We ran transition-state theory on RPBE//r2SCAN+rVV10 on the reaction SiH4(g) + Cl* → H* + SiH3Cl(g) (exchange with a surface group; the two bonds swap partners) at a surface Si atom on Cl-passivated Si(001)-(2×1) (lateral cell area of 2.36 nm²) (remark: not checked against measurements) and found that its log10 of the rate of crossing the barrier in s⁻¹ (from the gas at 1 Torr, per free site, 400 °C) is -13.5, its log10 of the rate of crossing the barrier in s⁻¹ (from the gas at 1 Torr, per free site, 600 °C) is -9.7, its log10 of the rate of crossing the barrier in s⁻¹ (from the gas at 1 Torr, per free site, 800 °C) is -7.2 and its log10 of the rate of crossing the barrier in s⁻¹ (from the gas at 1 Torr, per free site, 1000 °C) is -5.5.

When the etch step (*O)3Si(OH) + HF(g) → (*O)3SiF + H2O(g) (HF replacing OH) on α-quartz SiO2(10-10) with 7.6 vicinal silanols per nm² (1.31 nm² cell) is calculated with transition-state theory on rev-vdW-DF2//r2SCAN+rVV10 (remark: r2SCAN+rVV10 missed its lab check on barriers), the log10 of the rate of crossing the barrier in s⁻¹ (from the gas at 1 Torr, per free site, 25 °C) is -7.2, the log10 of the rate of crossing the barrier in s⁻¹ (from the gas at 1 Torr, per free site, 250 °C) is -3.2, the log10 of the rate of crossing the barrier in s⁻¹ (from the gas at 1 Torr, per free site, 600 °C) is -1.0, the log10 of the rate constant of crossing the barrier in s⁻¹ (from the adsorbed state, 25 °C) is -6.8, the log10 of the rate constant of crossing the barrier in s⁻¹ (from the adsorbed state, 250 °C) is 1.4 and the log10 of the rate constant of crossing the barrier in s⁻¹ (from the adsorbed state, 600 °C) is 5.8.

We ran transition-state theory on RPBE//r2SCAN+rVV10 on the reaction SiH2Cl2(g) → SiHCl2* + H* (dissociative adsorption) at neighbouring atoms of two dimers in one row (bare Ge and bare Ge) on bare germanium (001) wafer surface, 2×1 reconstructed (lateral cell area of 2.56 nm²) (remark: r2SCAN+rVV10 missed its lab check on barriers) and found that its log10 of the rate of crossing the barrier in s⁻¹ (from the gas at 1 Torr, per free site, 300 °C) is -5.1, its log10 of the rate of crossing the barrier in s⁻¹ (from the gas at 1 Torr, per free site, 400 °C) is -4.2 and its log10 of the rate of crossing the barrier in s⁻¹ (from the gas at 1 Torr, per free site, 500 °C) is -3.5.

We ran transition-state theory on HSE06-D3(BJ)//r2SCAN+rVV10 on the etch step (*Ge)2(*GeH)Si(OH) + H2O(g) → (*Ge)2Si(OH)2 + *GeH2 (H2O breaking the Si-Ge dimer bond) on Si0.5Ge0.5(100)-(2×1):H (one H per dimer atom) (at the silicon atom that originally has one 1.66 Å Si-O bond and 2.39, 2.39 and 2.46 Å Si-Ge bonds, losing the 2.46 Å bond, 1.22 nm² per cell) (remark: r2SCAN+rVV10 missed its lab check on barriers; one random arrangement of the alloy) and found that its log10 of the rate of crossing the barrier in s⁻¹ (from the gas at 1 Torr, per free site, 25 °C) is -11.7, its log10 of the rate of crossing the barrier in s⁻¹ (from the gas at 1 Torr, per free site, 250 °C) is -5.8, its log10 of the rate of crossing the barrier in s⁻¹ (from the gas at 1 Torr, per free site, 600 °C) is -2.5, its log10 of the rate constant of crossing the barrier in s⁻¹ (from the adsorbed state, 25 °C) is -8.3, its log10 of the rate constant of crossing the barrier in s⁻¹ (from the adsorbed state, 250 °C) is 0.4 and its log10 of the rate constant of crossing the barrier in s⁻¹ (from the adsorbed state, 600 °C) is 5.0.